At the HSE06 level, C on O's site next to La on Hf's site in monoclinic HfO2 [P21/c] (on the O site with 4 Hf neighbours at a mean 2.20 Å, net spin 0 μB at charge -1 and 1 μB at charge -2, in a metastable form at charge -1) (remark: a lower electronic state was found; such values missed their lab check) shows a full width at half maximum of the emission band at 0 K for electron capture at charge -1 of 0.47 eV. At the HSE06 on r2SCAN+rVV10 geometries level, ZrO<sub>2</sub>:(Sr,Ta) in the polar Pca2₁ phase, on 3.12% and 6.25% of cation sites respectively (stress-free, one quasi-random Zr29Ta2SrO64 cell, uniform polarization reversal with oxygen crossing the cation planes, through Pbcm) (remark: not checked against measurements) shows a ferroelectric switching barrier of 157.0 meV per formula unit. According to PBE0-D3(BJ) on r2SCAN+rVV10 geometries, the reaction Ta-O + HCl → Ta-Cl + H-O of one molecule with one Ta-O bond in amorphous Ta2O5 (at one 1.89 Å bond picked for a low transition state, with the attacked Ta bonded to 5 O, and the leaving O to 2 Ta at an angle of 160° to the bond) (remark: a learned potential made the glass; the attacked bond doesn't fully break) has a calculated Γ-point electronic gap of the cell in the reaction's final state of 5.21 eV. At the r2SCAN level, an O atom (bonded to 4 In; 3.04 Å from the defect) at an O vacancy (charge +2; the missing O was bonded to 4 In; nearest metals In at 2.1 Å, In at 2.3 Å, In at 2.5 Å, In at 2.6 Å and In at 3.3 Å) in non-crystalline In-Zn oxide of metal composition In:Zn = 2:1 (remark: not checked against measurements; a learned potential made the glass; without the cell's charged background, about 0.2 eV higher per unit of positive charge; with the core hole its sign may differ) shows an initial-state contribution to the O 1s binding energy shift from the average over O atoms in the defect-free film of 0.59 eV and an initial-state contribution to the O 1s binding energy shift, referenced to the same atom with no defect present of 0.34 eV. According to RPBE on rescaled r2SCAN geometries, a free-standing 0.98 nm diameter [001] nanowire of Ta2Si [I4/mcm] (24 atoms per repeat, as Ta16Si8, 300 K, current along the wire) (remark: not checked against measurements; partly reconstructed from the ideal cut; functionals differ widely on its moments) has a conductance in the ballistic limit of 2.29 G₀, a G<sub>ballistic</sub>/A of 0.229 ×10¹⁵ S/m², a Sharvin conductance per unit area relative to the bulk value of 0.462, a σ/σ<sub>bulk</sub> (same constant τ) of 0.185 and a majority-spin fraction of the ballistic conductance of 64 %. At the r2SCAN+rVV10 level, initially bare β-Si3N4(10-10), after adsorbing 6.0 H per nm² (1.32 nm² cell) (remark: a rebuilt layer, which a real surface needn't reach; from a provisional projection) shows an initial mean ICOHP of intact Si–N backbonds, surface Si later bonded to 1 added H of -9.26 eV and a final-state average ICOHP of the unbroken back bonds to N of surface Si atoms having 1 added H neighbours of -7.87 eV. At the harmonic transition-state theory on r2SCAN+rVV10//rev-vdW-DF2 level, Si<sub>3</sub>H<sub>8</sub>* → SiH<sub>3</sub>SiH<sub>2</sub>* + SiH<sub>3</sub>* on Si-terminated NiSi<sub>2</sub>(111) with 5.2 CH<sub>2</sub>CHCH<sub>2</sub> nm⁻² preadsorbed (1.15 nm² cell) (remark: the same calculation in rev-vdW-DF2 missed its lab check on clean surfaces' barriers; the surface itself rearranges; the layer has a lower arrangement that the search missed; the search may have missed a lower arrangement of the layer; no saddle, and the path may rise further) shows a log10 of the forward rate constant in s⁻¹ at 200 °C of -15.6, a log10 of the forward rate constant in s⁻¹ at 300 °C of -10.3 and a log10 of the forward rate constant in s⁻¹ at 400 °C of -6.6. According to RPBE, a zirconium adatom on aluminum (111) (remark: the same calculation in r2SCAN+rVV10 missed its lab check on metal adatoms) has an E<sub>b</sub> of the adatom relative to the free atom (negative = bound) of -3.895 eV. At the B3LYP-D4/C-PCM level, the TS3 structure for aqueous OH⁻ cleavage of the Si-Si bond of the silicon cluster model SiH<sub>2</sub>(SiH<sub>3</sub>)-SiH<sub>3</sub> (4 further explicit waters, etchant at 1 mol/L, associative path; at this point: H transfer) shows a r(Si–Si_leaving) of 4.021 Å and an imaginary frequency (absolute value) of 1042 cm^-1. According to ωB97X-D3(BJ), the transition state of the gas-phase abstraction Ir(acac)3 + CH3 → Ir(CH3C(O)CHC(CH2)O)(acac)2 + CH4 (doublet path; acac: acetylacetonate) has an interatomic distance R(C-H) of the cleaving bond of 1.30 Å, a breaking-bond C-H MBO of 0.56, a r(C–H) for the bond being formed of 1.40 Å and a Mayer bond order of the forming C-H bond of 0.49. According to HSE06 on r2SCAN geometries, Ga_Al substitutional defect at a 90° Shockley partial with Al core in aluminum antimonide [F-43m] (Burgers vector 1/6⟨112⟩, line along ⟨110⟩, glide plane (111), core structure: glide set, with the double-period reconstruction, one defect per 17.5 Å of line) (remark: the same calculation in r2SCAN missed its lab check in Si) has a segregation energy to the dislocation with E<sub>F</sub> at VBM + 0.37 eV, sign chosen so that positive means attraction of 0.20 eV and a segregation energy to the dislocation with E<sub>F</sub> at VBM + 1.15 eV, sign chosen so that positive means attraction of 0.19 eV. According to HISS, P on Si's site with added H near the interface of Si2N2O on Si(001) (3.5 Å into the Si from interface 1) (remark: one site in one model; includes a wider rearrangement of the stack; not checked against measurements) has a binding energy of H relative to a free H atom (positive if bound), charge state 0 before and after binding of 3.53 eV. According to r2SCAN+rVV10//rev-vdW-DF2, CH3CH(CH3)OH adsorbed on Rh(111) precovered with 6.0 Cl per nm² (1.01 nm² cell) (remark: the same calculation in rev-vdW-DF2 missed its lab check on clean surfaces; the slab's lower magnetic state isn't used) has an E<sub>ads</sub> (negative if bound) of -1.10 eV and a shift in adsorption energy vs. the clean surface (positive if weaker) of -0.07 eV. At the ωB97X-D3(BJ) level, the reactant complex of the gas-phase protolysis Al(CH3)(NH2)2 + NH3 → Al(NH2)3 + CH4 (singlet) shows an entropy difference ΔS vs. free reactants (298 K, 1 bar) of -131.7 J/(mol K) and a q<sub>Hirshfeld</sub> (first reactant fragment) of -0.28 e. According to HSE06//r2SCAN+rVV10, a single V atom adsorbed on monolayer 1T-HfS<sub>2</sub> (remark: the same calculation in r2SCAN+rVV10 missed its lab check on barriers; the program warned about an electronic state; may depend on the cell and k-mesh) has a lowest hopping diffusion barrier of 0.564 eV. At the r2SCAN+rVV10//rev-vdW-DF2 level, the reaction NiCp(NO)* → Ni(Cp)* + NO* on Ni/Si-terminated NiSi(111) precovered with 5.2 CH3 per nm² (1.16 nm² cell) (remark: the same calculation in rev-vdW-DF2 missed its lab check on clean surfaces' barriers; the layer rearranges into a higher form than its reference, and a lower one may exist; an adsorbed state may be short-lived) shows an activation energy from the adsorbed reactant of 0.27 eV. According to RPBE on r2SCAN geometries, zirconium in an interstitial position in Ta<sub>5</sub>N<sub>6</sub> [P6<sub>3</sub>/mcm] (remark: not checked against measurements; it pushes an atom of Ta off its site) has a Zr defect formation energy (reference: elemental bulk Zr) of 0.26 eV. At the rev-vdW-DF2 level, the band of the symmetric Mo-O stretch of O bonded to In and Mo (one mode per cell) at the reacting site after the step MoO2Cl2 → MoO2Cl* + Cl* on clean InAs(110) slab (1.6 nm² cell) (remark: not checked against measurements; the product may have lower forms) shows a surface-normal component of the infrared intensity per cell of 0.0 km/mol. At the collision-limit rate theory on CCSD(T)//ωB97X-D3(BJ) level, the reaction of In(CH<sub>3</sub>O)<sub>2</sub>Cl with CH<sub>3</sub>OH to form In(CH<sub>3</sub>O)<sub>3</sub> and HCl in the gas phase (remark: the same calculation in ωB97M-V missed its lab check on rates; no saddle was found, and the real rate may be far lower) shows an upper-bound log₁₀[k<sub>∞</sub>(100 °C)/(cm³ molec⁻¹ s⁻¹)] of -22.9, an upper-bound log₁₀[k<sub>∞</sub>(200 °C)/(cm³ molec⁻¹ s⁻¹)] of -20.3, an upper-bound log₁₀[k<sub>∞</sub>(300 °C)/(cm³ molec⁻¹ s⁻¹)] of -18.6 and an upper-bound log₁₀[k<sub>∞</sub>(400 °C)/(cm³ molec⁻¹ s⁻¹)] of -17.4. According to r2SCAN, an O atom (bonded to 1 Ga and 2 Zn; 3.96 Å from the defect) at an O vacancy (charge +2; the missing O was bonded to 1 In and 2 Ga; nearest metals Ga at 2.0 Å, In at 2.0 Å, Ga at 3.0 Å, Ga at 3.1 Å and Ga at 3.5 Å) in amorphous indium gallium zinc oxide with an atomic ratio of In:Ga:Zn = 2:3:1 (remark: not checked against measurements; a learned potential made the glass; without the cell's charged background, about 0.2 eV higher per unit of positive charge; with the core hole its sign may differ) has an initial-state contribution to the O 1s binding energy shift from the average over O atoms in the defect-free film of -0.69 eV and an initial-state contribution to the O 1s binding energy shift, referenced to the same atom with no defect present of 0.13 eV. At the r2SCAN level, an In atom (neighbours O at 2.13, 2.15, 2.16, 2.17, 2.19 and 2.31 Å; nearest metal Ga at 2.95 Å; 2.83 Å from the defect) at interstitial H (charge +1; as a hydroxyl; nearest metals Ga at 2.5 Å, In at 2.6 Å, Ga at 2.6 Å, Ga at 2.7 Å and In at 2.8 Å) in amorphous In-Ga oxide (In:Ga = 1:1) (remark: not checked against measurements; a learned potential made the glass; includes a lasting rearrangement of the glass; without the cell's charged background, about 0.2 eV higher per unit of positive charge; with the core hole its sign may differ) shows an initial-state contribution to the In 1s binding energy shift from the average over In atoms in the defect-free film of 0.28 eV and an initial-state contribution to the In 1s binding energy shift, referenced to the same atom with no defect present of 0.54 eV. At the r2SCAN level, an In atom (with a share of the trapped electrons; neighbours O at 2.16, 2.27, 2.27 and 2.36 Å; nearest metal In at 3.04 Å; 1.6 Å from the defect) at an O vacancy with one H 2.3 Å away (charge -1; as H on metal; the missing O was bonded to 2 In and 1 Zn; the metals nearest to the vacant site are In at 1.6 Å, In at 1.8 Å, Zn at 2.3 Å, Zn at 2.8 Å and Zn at 3.3 Å) in amorphous indium gallium zinc oxide with an atomic ratio of In:Ga:Zn = 2:1:2 (remark: not checked against measurements; a learned potential made the glass; metals trap two of the electrons, and in HSE06 such forms are almost never as stable as charge +1; without the cell's charged background, about 0.2 eV higher per unit of positive charge; with the core hole its sign may differ) shows an initial-state contribution to the In 1s binding energy shift from the average over In atoms in the defect-free film of 0.52 eV and an initial-state contribution to the In 1s binding energy shift, referenced to the same atom with no defect present of 0.21 eV. According to PBE0-D3(BJ)//ωB97X-D3(BJ), an intermediate of the gas-phase ligand exchange Nb((CH3)3CN)(N(CH3)2)3 + BCl3 → Nb((CH3)3CN)(N(CH3)2)2Cl + BCl2N(CH3)2 (singlet, with both the old and the new bonds) (remark: not checked against measurements) has a 298 K enthalpy referenced to the isolated reactants of -178.3 kJ/mol. At the HSE06 level, a sodium substitutional on magnesium in magnesium oxide (charge 0, spin 1/2, about Cs symmetry, nucleus: Na with 6 O at 2.17 to 2.23 Å, part of the defect, 2.23 Å from the atom with the most spin) (remark: HSE06, which gave the structure, may spread the hole too far; its structure isn't quite that of the measured centre) shows a ²³Na quadrupolar coupling constant C<sub>Q</sub> of 2.21 MHz, an asymmetry parameter of the electric-field-gradient (EFG) tensor of 0.03, a net unpaired spin inside the atomic Voronoi polyhedron of 0.002 electrons, a s-orbital spin population in the atom's PAW sphere of -0.002 electrons and a p-orbital spin population in the atom's PAW sphere of 0.001 electrons.